Relaxed structures from a DFT study of interstitial O near the interface of SiO2 on Si0.75Ge0.25(001) strained to Si

They can include metastable forms and reference structures, such as a clean host or a free molecule. Learned potentials proposed many of the starting structures, and made any amorphous part.

A periodic cell (Ge20H6O70Si113, charge +1, net moment 1 μB), relaxed in r2SCAN:
209
Lattice="10.8886 0 0 0 10.8886 0 0.5327 0.1803 30.2467" pbc="T T T"
O 2.822 8.207 0.166
O 8.342 2.721 0.259
Si 4.39 4.118 0.65
Si 1.668 7.112 0.601
Si 3.938 9.332 0.635
Si 1.276 1.257 0.704
Si 7.45 7.367 0.745
Si 9.14 9.09 0.733
Si 7.256 1.582 0.754
Si 9.464 3.774 0.856
Si 2.811 5.422 1.859
Si 5.587 8.203 1.932
Si 2.829 0.044 1.979
Si 8.326 5.525 1.964
Si 0.096 8.209 1.966
Si 5.684 2.773 2.055
Si 8.297 10.85 2.076
Si 0.065 2.594 2.188
Si 4.208 6.782 3.244
Si 4.223 1.406 3.317
Si 1.505 4.072 3.312
Si 1.472 9.556 3.334
Si 7.004 4.153 3.382
Si 9.707 6.807 3.363
Si 6.859 9.555 3.385
Si 9.614 1.27 3.504
Si 2.877 8.174 4.649
Si 2.884 2.765 4.703
Ge 5.539 5.455 4.728
Si 8.305 8.194 4.693
Si 8.315 2.757 4.769
Ge 0.145 5.414 4.751
Ge 0.127 10.819 4.835
Ge 5.519 10.913 4.777
Ge 1.523 1.399 6.123
Si 4.201 4.086 6.132
Ge 1.542 6.833 6.112
Ge 6.952 6.844 6.109
Si 4.169 9.501 6.118
Ge 6.938 1.41 6.158
Si 9.668 4.062 6.155
Si 9.615 9.478 6.171
Si 0.134 2.73 7.537
Si 5.556 2.767 7.532
Si 2.88 5.449 7.528
Si 8.306 5.44 7.491
Si 5.561 8.19 7.506
Si 11.011 8.156 7.516
Si 2.853 10.877 7.503
Si 8.302 10.89 7.534
Si 4.19 1.384 8.831
Si 9.65 6.795 8.846
Si 9.651 1.377 8.89
Si 1.522 4.069 8.865
Si 6.959 4.099 8.865
Si 4.226 6.83 8.88
Si 1.49 9.521 8.851
Si 6.933 9.526 8.867
Si 2.887 2.732 10.245
Ge 11.001 5.409 10.232
Si 2.87 8.21 10.234
Si 8.317 8.166 10.212
Ge 5.528 10.902 10.222
Si 8.308 2.764 10.256
Ge 5.586 5.44 10.281
Ge 11.019 10.873 10.27
Ge 6.897 1.412 11.619
Ge 1.53 6.793 11.595
Si 9.642 9.482 11.62
Si 4.164 9.585 11.644
Ge 1.55 1.372 11.667
Si 4.227 4.045 11.659
Si 9.667 4.07 11.67
Ge 6.982 6.847 11.677
Si 8.249 10.859 12.911
Si 11.049 2.724 13.027
Si 2.886 5.417 12.995
Si 11.036 8.136 12.971
Si 5.545 8.264 12.964
Si 5.526 2.709 13.108
Si 8.346 5.438 13.063
Si 2.875 10.908 13.139
Si 9.62 1.292 14.218
Si 4.192 6.895 14.258
Si 6.878 9.617 14.333
Si 1.565 4.058 14.383
Si 6.949 4.077 14.384
Si 9.71 6.846 14.396
Si 1.483 9.444 14.371
Si 4.182 1.399 14.596
Si 8.392 2.685 15.644
Ge 5.693 5.703 15.618
Si 8.294 8.31 15.615
Si 10.893 10.761 15.586
Ge 11.101 5.436 15.769
Si 2.889 8.148 15.76
Ge 5.645 10.935 15.938
Si 3.01 2.983 15.961
O 1.036 0.91 16.326
Ge 7.717 6.337 16.737
Si 10.043 3.683 16.965
Si 4.216 4.633 17.047
Si 1.801 6.575 17.126
Si 9.389 9.774 17.073
Si 7.349 1.255 17.159
Si 4.389 9.303 17.162
O 2.279 2.653 17.448
Si 0.764 2.039 17.464
O 3.034 5.621 17.639
O 8.373 10.948 17.645
H 3.531 10.072 18.118
O 5.062 4.054 18.303
H 9.535 4.083 18.294
O 6.941 2.193 18.442
O 1.002 7.133 18.431
O 9.986 8.986 18.374
O 11.148 1.248 18.785
O 6.982 7.304 18.797
Si 5.649 8.311 18.919
Si 6.33 3.528 19.141
Si 10.588 7.715 19.185
O 7.425 4.725 19.332
O 9.444 6.563 19.331
O 6.076 9.717 19.648
Si 7.903 6.231 19.702
O 4.689 7.498 19.951
Si 10.875 1.278 20.378
O 5.793 3.135 20.594
O 11.077 8.214 20.638
O 9.287 1.202 20.76
O 0.616 2.659 20.894
O 4.668 0.778 20.973
O 0.679 10.839 21.019
Si 5.655 10.395 21.074
O 3.215 2.941 21.231
O 7.751 6.46 21.285
Si 4.684 2.334 21.446
O 1.575 4.986 21.634
Si 4.489 7.698 21.552
Si 10.93 9.478 21.634
O 7.015 10.936 21.737
Si 1.751 3.363 21.793
Si 8.592 0.273 21.909
O 2.957 7.329 21.876
O 4.893 9.23 21.918
O 9.34 9.725 21.871
O 5.431 6.691 22.385
Si 2.253 6.075 22.618
Si 6.924 6.144 22.642
O 5.176 2.504 22.983
O 6.934 4.556 22.968
O 0.764 9.159 23.036
O 8.805 0.967 23.347
O 1.483 2.834 23.293
O 3.403 5.236 23.39
O 1.221 6.654 23.711
Si 6.146 3.452 23.87
O 7.527 6.979 23.878
H 1.938 3.228 24.044
Si 0.59 8.059 24.205
O 9.923 7.801 24.473
O 7.149 2.501 24.701
Si 8.084 1.182 24.77
O 5.262 4.288 24.938
Si 3.872 5.097 24.918
Si 8.562 7.237 25.084
O 7.214 10.742 25.155
O 2.687 4.198 25.565
O 4.035 6.551 25.592
O 1.284 8.58 25.552
O 9.261 1.442 25.844
O 8.802 5.817 25.836
O 5.457 8.805 25.956
H 2.769 10.585 26.01
O 7.992 8.362 26.107
Si 6.887 9.545 26.204
O 0.711 2.683 26.42
Si 2.111 9.438 26.643
Si 4.529 7.665 26.659
Si 10.122 2.238 26.94
Si 1.98 3.572 26.867
O 9.347 3.615 27.326
Si 8.958 5.191 27.314
O 3.237 8.428 27.27
O 3.062 2.636 27.615
O 5.221 4.194 27.682
O 6.887 10.225 27.677
O 1.578 4.812 27.811
O 5.368 6.866 27.805
O 1.1 9.988 27.787
O 5.336 1.491 27.983
O 7.556 5.363 28.087
O 10.127 6.049 28.067
O 10.342 1.202 28.174
Si 4.518 2.852 28.271
Si 5.978 5.472 28.356
Si 6.123 0.284 28.729
Si 0.577 5.55 28.83
Si 11.02 10.762 28.818
O 9.911 9.723 29.402
O 1.398 6.759 29.517
H 7.698 7.319 29.558
O 5.078 10.25 29.558
O 7.205 0.985 29.698
H 2.309 2.365 29.937
O 4.38 3.135 29.866
O 10.988 4.459 29.916
O 5.74 5.386 29.967
O 0.943 0.297 30.154

A periodic cell (Ge20H6O70Si113, charge -1, net moment 1 μB), relaxed in r2SCAN:
209
Lattice="10.8886 0 0 0 10.8886 0 0.5327 0.1803 30.2467" pbc="T T T"
O 2.829 8.232 0.153
O 8.327 2.745 0.254
Si 1.689 7.133 0.626
Si 1.289 1.274 0.706
Si 4.395 4.092 0.663
Si 3.949 9.345 0.653
Si 7.268 1.588 0.78
Si 7.451 7.391 0.779
Si 9.153 9.084 0.762
Si 9.433 3.792 0.905
Si 2.82 5.426 1.846
Si 5.581 8.226 1.95
Si 2.837 0.066 1.978
Si 8.305 5.543 1.991
Si 0.099 8.211 1.983
Si 5.677 2.763 2.066
Si 8.309 10.858 2.078
Si 0.052 2.598 2.183
Si 4.191 6.805 3.249
Si 4.205 1.427 3.336
Si 1.495 4.089 3.302
Si 1.464 9.583 3.337
Si 6.976 4.175 3.397
Si 9.687 6.832 3.383
Si 6.854 9.585 3.394
Si 9.601 1.291 3.519
Si 2.857 8.198 4.625
Si 2.864 2.796 4.691
Si 8.295 2.784 4.75
Ge 0.125 5.426 4.74
Ge 5.507 5.478 4.729
Si 8.287 8.226 4.684
Ge 5.502 0.044 4.775
Ge 0.11 10.842 4.833
Ge 1.497 1.442 6.123
Si 4.16 4.121 6.138
Si 9.631 4.09 6.149
Ge 1.513 6.872 6.1
Ge 6.916 6.894 6.107
Si 4.131 9.528 6.104
Ge 6.911 1.456 6.152
Si 9.581 9.513 6.172
Si 5.517 2.804 7.512
Si 10.979 2.767 7.517
Si 2.838 5.487 7.507
Si 8.267 5.476 7.455
Si 5.507 8.235 7.49
Si 10.971 8.189 7.491
Si 2.822 10.904 7.472
Si 8.266 10.929 7.51
Si 4.145 1.418 8.805
Si 1.473 4.116 8.845
Si 6.913 4.157 8.838
Si 9.595 6.837 8.817
Si 1.451 9.563 8.824
Si 6.878 9.584 8.845
Si 9.598 1.427 8.874
Si 4.156 6.889 8.868
Ge 5.474 0.067 10.208
Si 2.84 2.77 10.189
Si 8.26 2.832 10.216
Ge 10.932 5.447 10.196
Ge 5.527 5.501 10.233
Si 8.256 8.215 10.151
Si 2.796 8.258 10.223
Ge 10.972 10.913 10.225
Ge 1.491 1.436 11.624
Ge 6.83 1.52 11.594
Si 4.157 4.109 11.594
Ge 1.411 6.857 11.589
Ge 6.922 6.914 11.635
Si 9.565 9.532 11.555
Si 4.103 9.633 11.629
Si 9.608 4.122 11.659
Si 8.216 10.953 12.809
Si 2.786 5.441 12.91
Si 5.495 8.317 12.94
Si 10.995 2.778 13
Si 8.28 5.509 13.019
Si 10.862 8.175 12.959
Si 2.804 0.084 13.085
Si 5.461 2.849 13.077
Si 9.572 1.331 14.18
Si 4.116 6.878 14.159
Si 6.86 9.746 14.236
Si 1.353 9.507 14.261
Si 1.484 4.133 14.369
Si 6.929 4.186 14.393
Si 4.099 1.53 14.505
Si 9.545 6.887 14.451
Si 8.355 2.732 15.593
Ge 5.575 5.726 15.63
Si 2.762 8.183 15.553
Si 8.14 8.407 15.638
Si 10.813 10.78 15.565
Ge 5.598 0.224 15.79
Ge 11.018 5.506 15.774
Si 2.945 3.05 15.932
O 0.969 0.913 16.318
Si 4.424 9.291 16.709
Ge 6.238 7.696 16.836
Si 10.005 3.697 16.933
Si 7.303 1.331 17.117
Si 4.139 4.673 17.072
Si 1.773 6.669 17.053
Si 9.298 9.807 17.077
Si 0.722 2.055 17.44
O 2.229 2.671 17.423
O 8.322 0.138 17.642
O 2.962 5.688 17.621
H 3.936 9.552 18.09
H 9.447 4.062 18.252
O 6.902 2.301 18.386
O 4.992 4.138 18.359
O 1.049 7.338 18.352
O 9.834 8.949 18.382
O 11.152 1.268 18.784
Si 6.319 3.63 19.124
Si 6.186 8.098 19.108
Si 10.598 7.733 19.152
O 7.41 4.853 19.256
O 9.671 6.393 19.34
O 6.126 9.706 19.478
O 4.879 7.422 19.83
O 7.469 7.505 19.897
Si 8.215 6.074 19.993
Si 10.948 1.297 20.38
O 5.869 3.176 20.604
O 11.07 8.251 20.612
O 9.372 1.249 20.795
O 4.772 0.739 20.87
O 0.731 2.662 20.886
Si 5.762 10.347 20.931
O 0.747 10.851 21.015
O 3.321 2.872 21.265
Si 4.802 2.272 21.421
Si 4.744 7.586 21.439
O 1.742 4.965 21.637
O 8.28 5.77 21.583
Si 10.984 9.496 21.632
O 7.103 10.921 21.604
Si 1.867 3.34 21.802
O 3.217 7.248 21.829
O 5.104 9.136 21.809
Si 8.643 0.309 21.907
O 9.419 9.779 21.943
O 5.768 6.562 22.161
Si 2.449 6.056 22.596
Si 7.142 5.927 22.732
O 5.296 2.327 22.965
O 0.835 9.135 23.015
O 8.747 1.033 23.341
O 1.565 2.828 23.301
O 6.904 4.438 23.294
O 3.576 5.219 23.403
O 1.411 6.673 23.663
O 7.63 6.925 23.905
Si 6.093 3.256 24.026
H 1.866 3.311 24.078
Si 0.703 8.03 24.186
O 10.054 7.695 24.492
Si 8.123 1.104 24.823
O 7.076 2.33 24.902
Si 3.877 5.018 24.967
O 5.066 3.945 25.062
Si 8.676 7.161 25.11
O 7.364 10.596 25.165
O 1.39 8.582 25.523
O 2.533 4.337 25.567
O 4.215 6.446 25.626
O 9.35 1.401 25.827
O 8.871 5.72 25.831
O 5.567 8.724 25.991
H 2.885 10.544 26.088
O 8.113 8.269 26.158
Si 7 9.452 26.257
O 0.764 2.659 26.468
Si 4.634 7.591 26.698
Si 2.198 9.387 26.672
Si 2.019 3.574 26.898
Si 10.175 2.186 26.965
Si 9.046 5.138 27.33
O 3.309 8.336 27.255
O 9.382 3.55 27.352
O 3.208 2.656 27.473
O 5.393 4.165 27.701
O 6.96 10.187 27.699
O 1.16 9.917 27.798
O 5.462 6.832 27.868
O 5.402 1.458 27.974
O 1.678 4.719 27.967
O 10.256 6.008 27.982
O 7.677 5.377 28.138
O 10.392 1.127 28.167
Si 4.616 2.843 28.244
Si 6.097 5.444 28.42
Si 6.175 0.254 28.747
Si 11.079 10.699 28.837
Si 0.634 5.54 28.881
O 9.961 9.678 29.413
O 1.43 6.782 29.521
H 7.693 7.353 29.589
O 5.11 10.229 29.55
O 7.243 0.974 29.708
O 4.388 3.144 29.821
H 2.294 2.376 29.911
O 10.943 4.515 29.963
O 5.822 5.341 30.012
O 1.008 0.272 30.144

A periodic cell (Ge20H6O70Si113, charge -1, net moment 1 μB), relaxed in r2SCAN:
209
Lattice="10.8886 0 0 0 10.8886 0 0.5327 0.1803 30.2467" pbc="T T T"
O 2.814 8.214 0.136
O 8.325 2.728 0.245
Si 1.66 7.124 0.606
Si 3.933 9.331 0.637
Si 1.281 1.291 0.713
Si 4.391 4.12 0.66
Si 7.252 1.586 0.776
Si 7.454 7.392 0.776
Si 9.14 9.108 0.756
Si 9.437 3.788 0.862
Si 2.807 5.431 1.851
Si 5.576 8.219 1.945
Si 2.826 0.052 1.97
Si 8.319 5.535 1.977
Si 0.092 8.217 1.973
Si 5.678 2.78 2.063
Si 8.292 10.86 2.092
Si 0.047 2.613 2.183
Si 4.209 1.418 3.326
Si 1.501 4.081 3.316
Si 4.196 6.797 3.258
Si 1.469 9.568 3.343
Si 6.997 4.165 3.401
Si 9.697 6.822 3.379
Si 6.852 9.566 3.405
Si 9.605 1.29 3.522
Si 2.866 8.187 4.643
Si 2.874 2.777 4.7
Ge 5.524 5.462 4.736
Si 8.295 8.204 4.694
Ge 5.501 0.032 4.782
Si 8.305 2.771 4.77
Ge 0.132 5.417 4.754
Ge 0.117 10.831 4.837
Ge 1.516 1.414 6.14
Si 4.184 4.092 6.149
Ge 1.533 6.848 6.121
Ge 6.942 6.862 6.132
Si 4.144 9.511 6.131
Ge 6.925 1.426 6.169
Si 9.652 4.069 6.173
Si 9.601 9.486 6.182
Si 11.004 2.738 7.541
Si 5.537 2.772 7.536
Si 8.293 5.441 7.498
Si 2.863 5.454 7.527
Si 5.531 8.207 7.508
Si 10.991 8.163 7.515
Si 2.835 10.882 7.512
Si 8.285 10.894 7.529
Si 4.17 1.394 8.849
Si 9.627 1.385 8.895
Si 1.507 4.077 8.874
Si 6.945 4.1 8.877
Si 4.193 6.849 8.889
Si 9.635 6.803 8.859
Si 1.47 9.525 8.864
Si 6.906 9.543 8.872
Si 2.868 2.747 10.248
Ge 10.985 5.408 10.242
Si 2.838 8.215 10.247
Si 8.283 8.172 10.19
Ge 5.505 10.916 10.239
Si 8.295 2.766 10.261
Ge 5.558 5.45 10.264
Ge 10.982 10.869 10.271
Ge 1.493 6.807 11.638
Si 9.575 9.483 11.615
Ge 1.521 1.382 11.665
Ge 6.872 1.441 11.655
Si 4.199 4.082 11.664
Si 9.655 4.064 11.688
Ge 6.969 6.843 11.673
Si 4.146 9.58 11.661
Si 8.205 10.852 12.927
Si 11.033 2.724 13.045
Si 2.877 5.436 13.027
Si 10.916 8.119 12.969
Si 5.539 8.247 12.964
Si 5.514 2.794 13.119
Si 8.331 5.433 13.063
Si 2.846 10.912 13.12
Si 9.588 1.278 14.223
Si 4.235 6.887 14.313
Si 1.394 9.435 14.289
Si 1.558 4.068 14.407
Si 6.861 9.575 14.367
Si 4.172 1.449 14.535
Si 6.976 4.118 14.451
Si 9.648 6.802 14.459
Si 10.871 10.748 15.576
Si 8.367 2.643 15.674
Ge 5.732 5.711 15.746
Si 2.789 8.161 15.656
Si 8.287 8.28 15.699
Ge 11.093 5.434 15.811
Ge 5.574 10.953 15.876
Si 3.032 2.988 15.959
O 1.015 0.938 16.26
Si 10.053 3.64 16.954
Si 3.822 9.748 16.999
Si 4.244 4.608 17.098
Si 1.839 6.586 17.116
Si 9.409 9.742 17.098
Si 7.305 1.17 17.155
Ge 6.683 7.427 17.222
Si 0.781 2.031 17.431
O 2.297 2.629 17.446
O 3.055 5.615 17.645
H 2.849 10.709 17.576
O 8.361 10.895 17.659
H 9.583 4 18.3
O 5.116 4.066 18.372
O 1.159 7.254 18.438
O 9.959 8.889 18.395
O 6.838 2.045 18.455
Si 5.149 8.724 18.529
O 11.203 1.216 18.757
O 7.296 6.975 18.883
Si 6.38 3.433 19.159
Si 10.674 7.654 19.182
O 7.642 4.447 19.314
O 9.747 6.318 19.297
O 5.866 9.934 19.391
O 4.593 7.661 19.649
Si 8.201 5.942 19.686
Si 10.941 1.28 20.346
O 5.849 3.076 20.633
O 9.355 1.24 20.727
O 11.086 8.197 20.654
O 0.694 2.662 20.854
Si 5.655 10.421 20.924
O 0.719 10.834 21.002
O 4.619 0.764 21.059
O 3.27 2.978 21.255
O 8.126 6.124 21.299
Si 4.622 7.665 21.271
Si 4.714 2.323 21.489
O 7.059 10.946 21.492
O 1.649 5.011 21.619
Si 10.945 9.483 21.618
Si 8.601 0.301 21.823
Si 1.794 3.388 21.779
O 3.122 7.295 21.752
O 5.062 9.155 21.756
O 5.644 6.591 21.911
O 9.361 9.761 21.851
Si 7.051 6.051 22.5
Si 2.385 6.107 22.555
O 5.189 2.476 23.032
O 6.927 4.515 23
O 0.759 9.184 23.038
O 8.703 1.001 23.271
O 1.488 2.873 23.277
O 3.526 5.281 23.359
O 1.366 6.715 23.645
O 7.506 6.97 23.759
Si 6.145 3.437 23.918
H 1.892 3.298 24.041
Si 0.609 8.042 24.171
O 9.949 7.677 24.375
Si 8.089 1.187 24.747
O 7.155 2.507 24.762
Si 3.892 5.114 24.915
O 5.251 4.26 24.983
Si 8.543 7.205 24.982
O 7.228 10.75 25.144
O 2.654 4.265 25.533
O 4.073 6.567 25.581
O 1.228 8.556 25.558
O 9.331 1.435 25.751
O 8.732 5.798 25.772
O 8.01 8.364 25.991
O 5.47 8.816 25.975
H 2.738 10.546 25.966
Si 6.912 9.546 26.191
O 0.737 2.705 26.413
Si 2.085 9.416 26.634
Si 4.545 7.67 26.672
Si 10.139 2.237 26.894
Si 2.009 3.594 26.859
O 9.328 3.604 27.243
O 3.226 8.415 27.247
Si 8.963 5.188 27.256
O 3.127 2.654 27.541
O 5.29 4.186 27.678
O 6.931 10.22 27.666
O 1.626 4.798 27.85
O 5.383 6.861 27.806
O 1.091 9.986 27.775
O 10.18 6.033 27.938
O 5.362 1.475 27.978
O 10.332 1.192 28.118
O 7.595 5.39 28.082
Si 4.562 2.851 28.26
Si 6.015 5.473 28.37
Si 6.148 0.266 28.737
Si 0.576 5.556 28.816
Si 11.017 10.774 28.814
O 9.915 9.746 29.412
O 1.376 6.771 29.512
O 5.097 10.219 29.536
H 7.698 7.34 29.587
O 7.215 0.975 29.707
O 4.393 3.146 29.843
O 10.913 4.484 29.876
H 2.317 2.412 29.955
O 5.763 5.381 29.969
O 0.96 0.35 30.11

A periodic cell (Ge20H6O70Si113, charge -2), relaxed in r2SCAN:
209
Lattice="10.8886 0 0 0 10.8886 0 0.5327 0.1803 30.2467" pbc="T T T"
O 2.834 8.241 0.14
O 8.332 2.751 0.248
Si 1.698 7.145 0.638
Si 1.303 1.287 0.721
Si 4.402 4.097 0.68
Si 3.951 9.348 0.665
Si 7.277 1.597 0.795
Si 7.462 7.4 0.797
Si 9.16 9.088 0.777
Si 9.434 3.794 0.919
Si 2.825 5.434 1.851
Si 2.845 0.068 1.986
Si 8.314 5.546 2
Si 0.103 8.217 1.993
Si 5.584 8.235 1.957
Si 5.686 2.769 2.078
Si 8.316 10.861 2.086
Si 0.055 2.6 2.189
Si 4.21 1.435 3.342
Si 1.503 4.09 3.303
Si 4.193 6.816 3.254
Si 1.472 9.587 3.346
Si 6.986 4.181 3.408
Si 9.691 6.839 3.391
Si 6.862 9.589 3.401
Si 9.601 1.298 3.529
Si 2.861 8.202 4.628
Si 2.869 2.801 4.69
Ge 0.126 5.424 4.743
Ge 5.508 5.483 4.731
Si 8.292 8.23 4.683
Ge 5.503 0.045 4.779
Si 8.297 2.789 4.755
Ge 0.112 10.846 4.838
Ge 1.503 1.449 6.128
Si 4.16 4.125 6.14
Ge 1.516 6.875 6.105
Ge 6.921 6.901 6.113
Si 4.131 9.529 6.11
Ge 6.912 1.461 6.158
Si 9.632 4.091 6.157
Si 9.581 9.515 6.174
Si 5.511 2.807 7.513
Si 10.976 2.767 7.52
Si 2.838 5.484 7.509
Si 8.267 5.474 7.456
Si 5.504 8.236 7.492
Si 10.966 8.189 7.489
Si 2.822 10.902 7.472
Si 8.267 10.927 7.509
Si 4.14 1.42 8.805
Si 1.472 4.115 8.846
Si 6.912 4.156 8.837
Si 9.588 6.842 8.816
Si 1.45 9.56 8.819
Si 6.88 9.583 8.844
Si 9.593 1.429 8.872
Si 4.15 6.892 8.866
Si 8.252 8.213 10.148
Ge 5.468 0.064 10.203
Si 2.834 2.767 10.186
Si 8.256 2.83 10.21
Ge 10.925 5.445 10.191
Ge 5.518 5.497 10.228
Si 2.791 8.257 10.215
Ge 10.963 10.906 10.219
Ge 1.481 1.433 11.62
Ge 6.827 1.52 11.592
Si 4.148 4.104 11.591
Ge 1.408 6.857 11.587
Ge 6.914 6.915 11.633
Si 9.557 9.527 11.555
Si 4.091 9.633 11.622
Si 9.599 4.12 11.654
Si 8.211 10.946 12.802
Si 2.777 5.43 12.903
Si 5.478 8.317 12.933
Si 10.98 2.777 12.991
Si 8.271 5.503 13.011
Si 10.849 8.172 12.953
Si 5.447 2.846 13.071
Si 2.795 10.965 13.077
Si 4.101 6.876 14.15
Si 9.562 1.327 14.174
Si 6.847 9.745 14.227
Si 1.343 9.504 14.254
Si 1.475 4.126 14.358
Si 6.918 4.181 14.384
Si 9.531 6.886 14.443
Si 4.084 1.529 14.495
Si 2.749 8.179 15.544
Si 8.342 2.726 15.583
Ge 5.559 5.719 15.618
Si 8.124 8.404 15.628
Si 10.797 10.771 15.554
Ge 5.581 0.221 15.782
Ge 11.005 5.5 15.76
Si 2.931 3.045 15.92
O 0.952 0.893 16.328
Si 4.41 9.286 16.702
Ge 6.222 7.69 16.827
Si 9.991 3.692 16.921
Si 1.758 6.663 17.04
Si 7.287 1.326 17.105
Si 4.122 4.67 17.058
Si 9.28 9.804 17.062
Si 0.709 2.052 17.429
O 2.217 2.665 17.416
O 8.305 0.134 17.639
O 2.947 5.684 17.617
H 3.924 9.542 18.086
H 9.441 4.052 18.246
O 1.035 7.332 18.344
O 6.887 2.296 18.382
O 4.974 4.136 18.353
O 9.818 8.949 18.376
O 11.146 1.284 18.79
Si 6.303 3.627 19.11
Si 10.583 7.731 19.136
Si 6.171 8.094 19.097
O 7.393 4.85 19.252
O 9.656 6.391 19.333
O 6.115 9.702 19.481
O 4.868 7.422 19.835
O 7.451 7.502 19.898
Si 8.2 6.072 19.984
Si 10.941 1.298 20.381
O 5.856 3.178 20.598
O 11.057 8.246 20.601
O 9.365 1.248 20.799
O 4.767 0.737 20.877
O 0.723 2.655 20.913
Si 5.757 10.343 20.932
O 0.737 10.846 21.01
O 3.315 2.865 21.284
Si 4.801 2.272 21.422
Si 4.742 7.586 21.442
O 8.273 5.768 21.576
Si 10.975 9.489 21.621
O 7.097 10.918 21.608
O 1.739 4.961 21.653
Si 1.862 3.335 21.821
O 3.215 7.245 21.839
O 5.098 9.136 21.816
Si 8.638 0.305 21.908
O 9.412 9.774 21.942
O 5.766 6.566 22.17
Si 2.449 6.054 22.607
Si 7.144 5.931 22.732
O 5.305 2.329 22.965
O 0.832 9.128 23.003
O 8.746 1.027 23.343
O 1.564 2.831 23.324
O 6.907 4.443 23.299
O 3.577 5.218 23.413
O 1.411 6.674 23.673
O 7.642 6.929 23.901
Si 6.098 3.257 24.028
H 1.869 3.319 24.097
Si 0.707 8.036 24.187
O 10.06 7.703 24.504
Si 8.13 1.107 24.828
O 7.083 2.333 24.902
Si 3.883 5.019 24.978
O 5.069 3.941 25.065
Si 8.679 7.165 25.115
O 7.37 10.601 25.175
O 1.403 8.603 25.511
O 2.539 4.344 25.58
O 4.23 6.448 25.629
O 9.364 1.41 25.822
O 8.874 5.724 25.832
O 5.57 8.73 26.002
H 2.905 10.548 26.101
O 8.113 8.272 26.161
Si 7.004 9.458 26.271
O 0.774 2.665 26.478
Si 4.641 7.592 26.708
Si 2.206 9.394 26.676
Si 2.028 3.579 26.916
Si 10.183 2.19 26.971
O 9.385 3.554 27.346
Si 9.055 5.144 27.335
O 3.308 8.331 27.253
O 3.223 2.662 27.477
O 5.405 4.17 27.704
O 6.968 10.194 27.709
O 1.162 9.924 27.791
O 5.47 6.834 27.873
O 5.412 1.462 27.978
O 1.689 4.723 27.983
O 10.273 6.01 27.973
O 7.687 5.384 28.14
O 10.393 1.126 28.165
Si 4.629 2.848 28.255
Si 6.107 5.447 28.433
Si 6.181 0.26 28.764
Si 11.088 10.705 28.846
Si 0.64 5.547 28.895
O 9.976 9.684 29.422
O 1.436 6.79 29.529
H 7.695 7.356 29.608
O 5.114 10.233 29.555
O 7.249 0.984 29.717
O 4.401 3.152 29.826
H 2.306 2.398 29.931
O 10.934 4.521 29.964
O 5.832 5.342 30.02
O 1.034 0.29 30.132
